Simulation summary

Crystal; Case; Theory; Remark; Result
gaseous TiCl2(OH); name: dichloro(hydroxo)titanium; ωB97M-V//ωB97X-D3(BJ); "not checked against measurements; a structure keeps a stray imaginary mode"; "adiabatic electron affinity (AEA) 1.45 eV; vertical detachment energy of the anion 1.88 eV"
gaseous Hf(NMe2)3(OH); name: tris(dimethylamido)(hydroxo)hafnium; ωB97M-V//ωB97X-D3(BJ); "not checked against measurements; more diffuse functions might bind the anion more; the ion is at best metastable"; "adiabatic electron affinity (AEA) -0.69 eV; vertical detachment energy of the anion 0.18 eV"
gaseous Mg(SMe); name: (methanethiolato)magnesium; ωB97M-V//ωB97X-D3(BJ); not checked against measurements; adiabatic electron affinity (AEA) 1.43 eV
gaseous CH3CH2SSCH2; -; ωB97M-V//ωB97X-D3(BJ); not checked against measurements; adiabatic electron affinity (AEA) 1.50 eV
gaseous SiMe3Br; name: bromotrimethylsilane; r2SCAN-D4//ωB97X-D3(BJ); "not checked against measurements; the ion is at best metastable"; "AEA (anion consists of loosely bound fragments) -0.48 eV; negative-ion vertical detachment energy (ion made up of loosely held fragments) 3.18 eV"
gaseous Ru(PhEt)(cod); name: (1,5-cyclooctadiene)(ethylbenzene)ruthenium; B2GP-PLYP-D3(BJ)//ωB97X-D3(BJ); "not checked against measurements; the ion is at best metastable; a dipole-bound anion wouldn't show in this basis"; adiabatic electron affinity (AEA) -0.46 eV
gaseous AuF2; name: gold difluoride; CCSD(T)//ωB97X-D3(BJ); "not checked against measurements; includes a large, rough spin-orbit shift"; adiabatic electron affinity (AEA) 4.48 eV
gaseous SeF6; name: selenium hexafluoride; CCSD(T)//ωB97X-D3(BJ); -; adiabatic electron affinity (AEA) 2.81 eV
gaseous AlH2(NiPr2); name: (diisopropylamido)dihydridoaluminium; r2SCAN-D4//ωB97X-D3(BJ); "not checked against measurements; the ion is at best metastable"; "adiabatic electron affinity (AEA) 0.16 eV; vertical detachment energy of the anion 0.78 eV"
gaseous SiHFBr2; name: dibromofluorosilane; r2SCAN-D4//ωB97X-D3(BJ); not checked against measurements; "adiabatic electron affinity (AEA) 0.87 eV; vertical detachment energy of the anion 2.73 eV"
gaseous Ru(cod); name: (1,5-cyclooctadiene)ruthenium; PBE0-D3(BJ)//ωB97X-D3(BJ); "not checked against measurements; more diffuse functions might bind the anion more"; "adiabatic electron affinity (AEA) 0.14 eV; vertical detachment energy of the anion 0.13 eV"
gaseous MoF2(OH); name: difluoro(hydroxo)molybdenum; B2GP-PLYP-D3(BJ)//ωB97X-D3(BJ); "not checked against measurements; a ground state's spin is unsure; spin-contaminated"; "adiabatic electron affinity (AEA) 0.96 eV; vertical detachment energy of the anion 1.06 eV"
gaseous SeHCl; name: chlorohydridoselenium; B2GP-PLYP-D3(BJ)//ωB97X-D3(BJ); -; adiabatic electron affinity (AEA) 1.70 eV
gaseous Nb(SH)4; name: tetrakis(sulfanyl)niobium; CCSD(T)//ωB97X-D3(BJ); "not checked against measurements; a ground state's spin is unsure"; "adiabatic electron affinity (AEA) 1.84 eV; vertical detachment energy of the anion 2.29 eV"
gaseous B(CF3)2; name: bis(trifluoromethyl)boron; ωB97M-V//ωB97X-D3(BJ); "not checked against measurements; a ground state's spin is unsure"; "adiabatic electron affinity (AEA) 2.11 eV; vertical detachment energy of the anion 2.46 eV"
gaseous SnMe3(NMe2); name: (dimethylamido)trimethyltin; PBE0-D3(BJ)//ωB97X-D3(BJ); "not checked against measurements; the ion is at best metastable"; "adiabatic electron affinity (AEA) -0.42 eV; vertical detachment energy of the anion 0.95 eV"
gaseous MoO2Br; name: bromodioxomolybdenum; PBE0-D3(BJ)//ωB97X-D3(BJ); "not checked against measurements; a ground state's spin is unsure"; "adiabatic electron affinity (AEA) 2.55 eV; vertical detachment energy of the anion 2.91 eV"
gaseous MoO2Cl; name: chlorodioxomolybdenum; PBE0-D3(BJ)//ωB97X-D3(BJ); "not checked against measurements; a ground state's spin is unsure"; "adiabatic electron affinity (AEA) 2.48 eV; vertical detachment energy of the anion 2.87 eV"
gaseous NbO(OMe); name: methoxooxoniobium; B2GP-PLYP-D3(BJ)//ωB97X-D3(BJ); "not checked against measurements; a ground state's spin is unsure"; "adiabatic electron affinity (AEA) 0.94 eV; vertical detachment energy of the anion 1.14 eV"
gaseous AlHFCl; name: chlorofluorohydridoaluminium; ωB97M-V//ωB97X-D3(BJ); not checked against measurements; "adiabatic electron affinity (AEA) 0.62 eV; vertical detachment energy of the anion 1.67 eV"
gaseous SeEt2; name: diethylselenium; PBE0-D3(BJ)//ωB97X-D3(BJ); "not checked against measurements; the ion is at best metastable"; "AEA (anion consists of loosely bound fragments) -0.63 eV; negative-ion vertical detachment energy (ion made up of loosely held fragments) 1.89 eV"
gaseous YMe(OH); name: hydroxo(methyl)yttrium; ωB97M-V//ωB97X-D3(BJ); not checked against measurements; adiabatic electron affinity (AEA) 0.83 eV
gaseous CF2CHCF2; -; ωB97M-V//ωB97X-D3(BJ); not checked against measurements; adiabatic electron affinity (AEA) 0.97 eV
gaseous GeCpMe3; name: (cyclopentadienyl)trimethylgermane; B2GP-PLYP-D3(BJ)//ωB97X-D3(BJ); "not checked against measurements; the ion is at best metastable"; "AEA (anion consists of loosely bound fragments) -0.56 eV; negative-ion vertical detachment energy (ion made up of loosely held fragments) 1.95 eV"
gaseous Al(O2CH); name: (formato)aluminium; B2GP-PLYP-D3(BJ)//ωB97X-D3(BJ); "not checked against measurements; the ion is at best metastable"; "adiabatic electron affinity EA_ad (anion undergoes rearrangement) 0.11 eV; E(neutral) − E(anion) at the rearranged anion geometry 0.47 eV"
gaseous IrCl; name: iridium monochloride; CCSD(T)//ωB97X-D3(BJ); "not checked against measurements; includes a large, rough spin-orbit shift; a ground state's spin is unsure"; "adiabatic electron affinity (AEA) 1.99 eV; vertical detachment energy of the anion 2.19 eV"
gaseous Y(NHMe)2; name: bis(methylamido)yttrium; ωB97M-V//ωB97X-D3(BJ); not checked against measurements; adiabatic electron affinity (AEA) 0.76 eV
gaseous TeF2; name: tellurium difluoride; CCSD(T)//ωB97X-D3(BJ); -; adiabatic electron affinity (AEA) 2.17 eV
gaseous GeH3(OtBu); name: (tert-butoxy)germane; B2GP-PLYP-D3(BJ)//ωB97X-D3(BJ); "not checked against measurements; the ion is at best metastable"; "adiabatic electron affinity (AEA) -0.75 eV; vertical detachment energy of the anion 1.11 eV"
gaseous Ga(NH2)3; name: triamidogallium; r2SCAN-D4//ωB97X-D3(BJ); "not checked against measurements; the ion is at best metastable"; "adiabatic electron affinity (AEA) -0.07 eV; vertical detachment energy of the anion 0.66 eV"
gaseous SiMe(OMe); name: methoxo(methyl)silicon; ωB97M-V//ωB97X-D3(BJ); "not checked against measurements; more diffuse functions might bind the anion more; the ion is at best metastable"; "adiabatic electron affinity (AEA) -0.01 eV; vertical detachment energy of the anion 0.14 eV"
gaseous MgH(NH2); name: amidohydridomagnesium; CCSD(T)//ωB97X-D3(BJ); "not checked against measurements; the ion is at best metastable"; "adiabatic electron affinity (AEA) 0.14 eV; vertical detachment energy of the anion 0.65 eV"